Computed values

Sn₃Ga₃Au₄ (#156), Cd incorporated on the Ga sublattice (Cd_{Ga}) (site 1 of 3), 16.7% Cd-doped | DFT-HSE06 | N(E) within ~0.4 eV of E_F 0.306 states/eV per atom
AgBF₅ (#85) | v2-sregTM | N(E) within ~0.4 eV of E_F 0.120 states/eV per atom
Ba4Mg2RhCu (P-6m2), neutral Rh-on-Mg antisite (next to 3 Cu), 32-atom cell | DFT-r2SCAN | N(E) within ~0.4 eV of E_F 0.755 states/eV per atom
Cs2AgPbCl6 (I4/m), neutral Pb vacancy, 40-atom cell | DFT-PBEsol (remark: doubtful: the average over energy may be far from the value at the Fermi level itself, and can even change the other way) | N(E) within ~0.4 eV of E_F 0.195 states/eV per atom
cubic BaFeO3 (Pm-3m) | DFT-r2SCAN | N(E) within ~0.4 eV of E_F 0.160 states/eV per atom | near-E_F spin polarization 36.33 % | largest atomic spin magnetic moment 3.405 μB
Cu3CoSe4 (P-43m) | WC | N(E) within ~0.4 eV of E_F 0.795 states/eV per atom | near-E_F spin polarization -2.30 % | largest atomic spin magnetic moment 1.273 μB | magnetocrystalline anisotropy energy E_MCA (positive favors an easy axis) 0.000 meV/atom | E_MCA/V (easy axis positive) 0.000 MJ/m³ | μ_orb of the most magnetic element 0.114 μB
Y4C5 (Pbam), Zr substituting for Y (5-fold site), 1 in 16 | r2SCAN+SOC (remark: doubtful: the cells may differ in a second way, such as a distortion that only some of them made, so their differences needn't come from the stated change) | N(E) within ~0.4 eV of E_F 0.289 states/eV per atom
In₂RuHf₆ (#189), Ag incorporated on the In sublattice (Ag_{In}), substitution level 1/6 | DFT (LDA) | N(E) within ~0.4 eV of E_F 1.105 states/eV per atom
Ni₄Yb₂AsP₃ (#38) | GAM | N(E) within ~0.4 eV of E_F 0.459 states/eV per atom | mixing enthalpy with respect to I4/mmm YbNi₂P₂ and I4/mmm YbNi₂As₂ 9.662 meV/atom
Ni₅AuSe₈ (#216), neutral Se vacancy (V_{Se}) (next to 1 Au and 3 Ni), cell size N_atoms = 28 | DFT-HSE06 | N(E) within ~0.4 eV of E_F 0.402 states/eV per atom
AgNi₂PdSc₄ (#166) | DFT-r2SCAN | N(E) within ~0.4 eV of E_F 0.682 states/eV per atom
LaMg₆Ca (#187), neutral Ca vacancy (V_{Ca}), cell size N_atoms = 48 | DFT-r2SCAN | N(E) within ~0.4 eV of E_F 0.670 states/eV per atom